Simulation summary

1. transition structure of aqueous-phase W-O bond cleavage in WO₂(OH)-OWO₂OH, a cluster representing WO₃, by OH⁻, 6 further explicit waters, etchant at 1 mol/L, hydrolysis; at this point: W-O breaks: ωB97M-V/SMD//B3LYP-D4 intrinsic atomic orbital (IAO) charge of the departing oxygen -0.73 e